Simulation summary

compound	space group	system	functional	remark	result
CdTe	F-43m	in shear on (111) along [-1-12], other stresses relaxed	DFT (r2SCAN)	-	E_strain at shear strain γ = 1.4% 0.2 meV/atom; E_strain at shear strain γ = 3.5% 1.5 meV/atom; E_strain at shear strain γ = 7% 6.1 meV/atom; E_strain at shear strain γ = 10.5% 14.1 meV/atom; E_strain at shear strain γ = 14% 25.8 meV/atom; E_strain at shear strain γ = 17.5% 41.5 meV/atom
α-cristobalite SiO2(101) with 2.4 OSiMe3 and 2.4 OH per nm²	-	one impact of a neutral 25 eV Ar atom, incident along the normal, aimed at a point 0.1 Å from the highest Si atom, on a line that passes 0.87 Å from H 2.2 Å above the top and 1.28 Å from C 1.2 Å above the top, slab at 0 K, at the moment of the greatest force on the projectile	DFT (r2SCAN)	not checked against measurements; one trajectory, not a mean	potential energy referenced to the undisturbed surface and a distant projectile 13.30 eV
Ir(100): cyclo[CH(CH3)CH2CH2CH2CH2]* → cyclo[C(CH3)CH2CH2CH2CH2]* + H*	-	-	rev-vdW-DF2	not checked against measurements	reaction energy for separately adsorbed reactants and products -0.26 eV
nitrogen dangling bond with three Ga neighbours plus an added F atom, near the interface of an Al2O3 on GaN(0001) stack	-	1.3 Å into the GaN from its (000-1) nitrogen-face interface with Al2O3 (interface 2)	hybrid DFT (HSE06)	one site in one model; the site was built around H, so may be tight; a lower structure may be missing; the passivant doesn't stay bonded at the defect; the defect moves or rebonds away from this site; not checked against measurements	energy of reaction for passivation, with the atomic chemical potential fixed by F2 molecules and EF at the centre of the GaN band gap (negative if energy is released) -1.74 eV; reaction energy for defect + HF → passivated defect + 1/2 H2 (negative if exothermic), Fermi level at midgap of GaN 1.16 eV
AlN(0001) with F at three quarters of a monolayer relative to the top Al layer	-	ligand transfer F* + Hacac → acac* + HF, which hands acac to a top Al atom (originally bonded to 3 N and 3 F), simulation cell with a 1.33 nm² cross-section parallel to the surface	HSE06-D3(BJ)//r2SCAN+rVV10	r2SCAN+rVV10 missed its lab check on barriers; a bond has opened before the start, over an unknown barrier; the barrier may be largely the molecule's release from another site; the polar slab has an unscreened field	activation energy from the adsorbed state 0.50 eV; transition-state energy vs. reactants at infinite separation -3.30 eV; activation energy of the reverse reaction, measured from the adsorbed products 0.44 eV
β-Si3N4(0001) covered with NH2 (6.0 nm⁻²) and NH (6.0 nm⁻²)	-	band of the Si-N stretch of NH2 bonded to Si (mixed with the motion of the slab's own bonds; rock of NH2 bonded to Si; 5 modes per cell) at the reacting site after the step N-H* + HfI4 → N-HfI3* + HI, cell covering 1.5 square nanometres	r2SCAN+rVV10	such values missed their lab check in r2SCAN+rVV10; the product may have lower forms	ω_harm (lowest mode of the band) 840 cm^-1; harmonic frequency ω of the band's highest-frequency mode 873 cm^-1; harmonic frequency (E ⊥ surface) 868 cm^-1; harmonic wavenumber for an electric field parallel to the surface 853 cm^-1
Zn substituting for Ir at the Σ3 (112)[1-10] symmetric tilt grain boundary in IrAl with the CsCl structure	-	solute coverage of one atom per 0.88 nm²	DFT (PBEsol)	not checked against measurements	Rice-Wang change in work of separation per solute atom, solute at its most stable site on either fracture surface (negative if embrittling) -1.62 eV
dimerized Si0.5Ge0.5(100)-2×1 with one H adsorbed at each end of every dimer	-	reaction Si-H* + InMe3 → Si-InMe2* + CH4 (ligand exchange on a hydrogen-ended surface), cell cross-section 1.22 nm² parallel to the surface	HSE06-D3(BJ)//r2SCAN+rVV10	not checked against measurements; one random arrangement of the alloy	activation energy from the adsorbed state 1.08 eV; saddle-point energy relative to the separated reactants 0.42 eV; reverse reaction barrier relative to the adsorbed product state 2.02 eV; Ea,overall incl. desorption (largest energy increase from any state to a later one) 1.08 eV